Compound; Space group; Theory; V/N [Å3/atom]
F6Na2PbSn; R3, No. 146; DFT (r2SCAN); 15.9